When a neutral vacancy on the Ru sublattice in AlRuZr [Cmcm, #63] (relative to the pure elements, supercell of 36 atoms) is calculated with r2SCAN+D3(BJ)-ATM, the formation energy E$_{f}$ is 2.4 eV.
When the CdHgTe$_{4}$Zn$_{2}$ (010) surface [Cm, #8] (t$_{film}$ = 4.4 Å) is calculated with HSE12, the ionization potential (IP) is 6.2 eV.
When the (001) surface of Au4Al [P213] (13.8 Å film) is calculated with hybrid DFT (HSE06) (remark: doubtful: it includes the strain energy of another functional's geometry), the surface energy γ is 1.2 J/m^2.
We ran DFT (r2SCAN) on S at the Te position in a sheet of Se$_{4}$Te$_{2}$Zr$_{3}$ (with 10% sulfur) and found that its calculated largest energy gap near the Fermi level is 0.370 eV and its calculated energy gap between occupied and unoccupied states is 0.370 eV.
When neutral Ni on the vanadium site in Ni$_{3}$VZr$_{2}$ [R$\bar{3}$m, #166] (calculated in a cell of 24 atoms) is calculated with DFT (r2SCAN), the mean radial shift ⟨Δr⟩ of the defect's first neighbours (negative if inward) is 0.032 angstrom and the largest displacement of a host atom is 0.077 angstrom.
We ran DFT (PBEsol) on Mn at the Zn position in Ba$_{2}$O$_{3}$Zn [C2/c, #15] (on 1 of 4 sublattice sites) and found that its net spin magnetisation per cell is 5 μB.
When the (010) surface of SrCa4O5 [C2/m] (5.1 Å film) is calculated with DFT (r2SCAN), the ionization potential (IP) is 3.3 eV.
When Ir substituting for Pd in PdTe2 [P-3m1] (16.7% Ir) is calculated with DFT (r2SCAN), the lattice parameter along the a axis is 4.051 angstrom, the c lattice constant is 5.311 angstrom, the average distance from the dopant site to its 6 nearest neighbors is 2.663 angstrom and the relative change in volume per atom is 0.323 %.
When the CaSb (10$\bar{1}$0) surface [P6$_{3}$/mmc, #194] (t$_{film}$ = 12.3 Å) is calculated with MS-PBEl (remark: doubtful: the cells may differ in a second way, such as a distortion that only some of them made, so their differences needn't come from the stated change), the surface energy γ is 0.4 J/m^2.
We ran DFT (r2SCAN) on the rock-salt sodium hydride (001) surface (t$_{film}$ = 7.2 Å) and found that its calculated band gap is 3.8 eV.
When NiPO4 [I41md] is calculated with hybrid DFT (HSE06), the calculated band gap is 2.0 eV.
We ran HSE12s on the RuSb$_{2}$Y (101) surface [P4/nmm, #129] (t$_{film}$ = 11.8 Å) and found that its electronic DOS in a window of about ±0.2 eV centered on the Fermi energy is 0.254 states/eV per atom.
We ran hybrid DFT (HSE06) on ZnInGe [P-1] (remark: doubtful: this method may have relaxed the cell to another structure than the given one) and found that its electronic DOS in a window of about ±0.4 eV centered on the Fermi energy is 0.334 states/eV per atom.
When Pt at the Al position in Al$_{2}$Ru [Fddd, #70] (on 1 of 16 sublattice sites) is calculated with hybrid DFT (HSE06), the calculated energy gap between occupied and unoccupied states is 0.000 eV.
When a neutral vacancy on the Nb sublattice (site 1 of 2) in a sheet of Nb$_{2}$S$_{8}$SnTi (calculated in a cell of 36 atoms) is calculated with DFT (r2SCAN) (remark: doubtful), the work function φ is 5.8 eV.
When a Co substitutional (site 1 of 2) in graphite (carbon) [P6$_{3}$/mmc, #194] (with 3.57% cobalt) is calculated with rev-vdW-DF2, the lattice parameter along the a axis is 2.507 angstrom, the c lattice constant is 6.694 angstrom, the average distance from the dopant site to its 3 nearest neighbors is 1.676 angstrom and the relative change in volume per atom is 4.616 %.
When the (001) surface of Hf2TiNi2 [Immm] (4.2 Å film) is calculated with vdW-DF3-opt2, the calculated band gap is 0.0 eV.
We ran GLLB-SC on MgTe (magnesium telluride) [P4$_{2}$/mnm, #136] and found that its calculated band gap is 4.6 eV. Measurements on MgTe (phase not stated) find a band gap of 3.6 eV.
When neutral Y on the Al site (14-fold site) in Al$_{5}$LaY$_{4}$ [P4/mmm, #123] (relative to the pure elements, supercell of 40 atoms) is calculated with DFT (PBEsol), the formation energy E$_{f}$ is 1.6 eV.
We ran SCAN+rVV10 on Cd$_{2}$Mg$_{3}$Te$_{6}$Zn [P$\bar{4}$m2, #115] and found that its calculated largest energy gap near the Fermi level is 1.804 eV and its calculated energy gap between occupied and unoccupied states is 1.804 eV.
When the AuIn$_{2}$Pd (110) surface [P4/mmm, #123] (t$_{film}$ = 4.7 Å) is calculated with DFT (PBEsol), the surface energy γ is 0.7 J/m^2.
We ran DFT (LDA) on the GeO$_{4}$Si (010) surface [Cmmm, #65] (t$_{film}$ = 15.3 Å) and found that its ionization potential (IP) is 8.0 eV.
We ran hybrid DFT (HSE06) on the InRh$_{5}$Ta$_{4}$ (101) surface [P4/mmm, #123] (t$_{film}$ = 8.5 Å) and found that its calculated band gap is 0.0 eV.
When the LaMg$_{3}$ (0001) surface [P6$_{3}$/mmc, #194] (t$_{film}$ = 7.9 Å) is calculated with sX-LDA, the calculated band gap is 0.0 eV. Measurements on bulk LaMg3 (Fm-3m) find a band gap of 0 eV (a metal, no gap).